DFT results

[transition-state theory with Eckart tunneling on PW6B95-D3(BJ)//ωB97X-D3(BJ)] homogeneous gas-phase protolytic reaction between AlH(CH₃)₂ and CH₃CH₂OH producing AlH(CH₃CH₂O)(CH₃) and CH₄ (remark: the same calculation in ωB97M-V missed its lab check on rates; overstated, as the saddle lies below the reactants): log10 of the high-pressure-limit rate constant (cm³ molecule⁻¹ s⁻¹) at 100 °C = -12.4, log10 of the high-pressure-limit rate constant (cm³ molecule⁻¹ s⁻¹) at 200 °C = -12.9, log10 of the high-pressure-limit rate constant (cm³ molecule⁻¹ s⁻¹) at 300 °C = -13.2, log10 of the high-pressure-limit rate constant (cm³ molecule⁻¹ s⁻¹) at 400 °C = -13.4
[transition-state theory with Eckart tunneling on PW6B95-D3(BJ)//ωB97X-D3(BJ)] the gas-phase reaction Hf(CH3)2Cp2 + SiCl(OSiH3)3 → Hf(CH3)2CpCl + Si(OSiH3)3(cyclo[CHCHCHCHCH]), second reactant: a molecular model of a chloride; surface modeled: silica (remark: not checked against measurements): log10 of the high-pressure-limit rate constant (cm³ molecule⁻¹ s⁻¹) at 100 °C = -38.1, log10 of the high-pressure-limit rate constant (cm³ molecule⁻¹ s⁻¹) at 200 °C = -33.7, log10 of the high-pressure-limit rate constant (cm³ molecule⁻¹ s⁻¹) at 300 °C = -30.8, log10 of the high-pressure-limit rate constant (cm³ molecule⁻¹ s⁻¹) at 400 °C = -28.7
[transition-state theory with Eckart tunneling on PW6B95-D3(BJ)//ωB97X-D3(BJ)] the gas-phase ligand exchange Co(tmeda)Cl2 + SiH2Cl2 → CoH(tmeda)Cl + SiHCl3, tmeda: tetramethylethylenediamine (remark: not checked against measurements): log10 of the high-pressure-limit rate constant (cm³ molecule⁻¹ s⁻¹) at 100 °C = -24.9, log10 of the high-pressure-limit rate constant (cm³ molecule⁻¹ s⁻¹) at 200 °C = -23.1, log10 of the high-pressure-limit rate constant (cm³ molecule⁻¹ s⁻¹) at 300 °C = -21.9, log10 of the high-pressure-limit rate constant (cm³ molecule⁻¹ s⁻¹) at 400 °C = -21.0
[transition-state theory with Eckart tunneling on PW6B95-D3(BJ)//ωB97X-D3(BJ)] SiH(CH₃)₃ + GeH₂ → CH₃GeH₂SiH(CH₃)CH₃ (insertion, gas phase) (remark: the same calculation in ωB97M-V missed its lab check on rates; may be far slower at low pressure): log10 of the high-pressure-limit rate constant (cm³ molecule⁻¹ s⁻¹) at 100 °C = -23.1, log10 of the high-pressure-limit rate constant (cm³ molecule⁻¹ s⁻¹) at 200 °C = -21.2, log10 of the high-pressure-limit rate constant (cm³ molecule⁻¹ s⁻¹) at 300 °C = -19.9, log10 of the high-pressure-limit rate constant (cm³ molecule⁻¹ s⁻¹) at 400 °C = -19.0
[transition-state theory with Eckart tunneling on r2SCAN-D4//ωB97X-D3(BJ)] the gas-phase ligand exchange Ti(N(CH3)2)2Cl2 + SiH3N(CH3)2 → Ti(N(CH3)2)3Cl + SiH3Cl (remark: not checked against measurements): log10 of the high-pressure-limit rate constant (cm³ molecule⁻¹ s⁻¹) at 100 °C = -26.0, log10 of the high-pressure-limit rate constant (cm³ molecule⁻¹ s⁻¹) at 200 °C = -24.2, log10 of the high-pressure-limit rate constant (cm³ molecule⁻¹ s⁻¹) at 300 °C = -22.9, log10 of the high-pressure-limit rate constant (cm³ molecule⁻¹ s⁻¹) at 400 °C = -22.0
[transition-state theory with Eckart tunneling on PW6B95-D3(BJ)//ωB97X-D3(BJ)] Al(N(CH₃)₂)3(g) + CH₃SH(g) → Al(N(CH₃)₂)2(CH₃S)(g) + HN(CH₃)₂(g) (remark: the same calculation in ωB97M-V missed its lab check on rates; overstated, as the saddle lies below the reactants): log10 of the high-pressure-limit rate constant (cm³ molecule⁻¹ s⁻¹) at 100 °C = -12.4, log10 of the high-pressure-limit rate constant (cm³ molecule⁻¹ s⁻¹) at 200 °C = -12.8, log10 of the high-pressure-limit rate constant (cm³ molecule⁻¹ s⁻¹) at 300 °C = -13.0, log10 of the high-pressure-limit rate constant (cm³ molecule⁻¹ s⁻¹) at 400 °C = -13.2
[transition-state theory with Eckart tunneling on r2SCAN-D4//ωB97X-D3(BJ)] gas-phase protolysis Sc(Me-amd)Cp2 + CH3OH → Sc(Me-amd)(CH3O)Cp + CpH, Me-amd: N,N'-dimethylacetamidinate (remark: the same calculation in ωB97M-V missed its lab check on rates): log10 of the high-pressure-limit rate constant (cm³ molecule⁻¹ s⁻¹) at 100 °C = -18.8, log10 of the high-pressure-limit rate constant (cm³ molecule⁻¹ s⁻¹) at 200 °C = -18.1, log10 of the high-pressure-limit rate constant (cm³ molecule⁻¹ s⁻¹) at 300 °C = -17.5, log10 of the high-pressure-limit rate constant (cm³ molecule⁻¹ s⁻¹) at 400 °C = -17.1
[transition-state theory with Eckart tunneling on PBE0-D3(BJ)//ωB97X-D3(BJ)] the gas-phase protolysis Hf(CH3O)4 + N2H4 → Hf(NH2NH)(CH3O)3 + CH3OH (remark: the same calculation in ωB97M-V missed its lab check on rates): log10 of the high-pressure-limit rate constant (cm³ molecule⁻¹ s⁻¹) at 100 °C = -15.3, log10 of the high-pressure-limit rate constant (cm³ molecule⁻¹ s⁻¹) at 200 °C = -15.0, log10 of the high-pressure-limit rate constant (cm³ molecule⁻¹ s⁻¹) at 300 °C = -14.7, log10 of the high-pressure-limit rate constant (cm³ molecule⁻¹ s⁻¹) at 400 °C = -14.5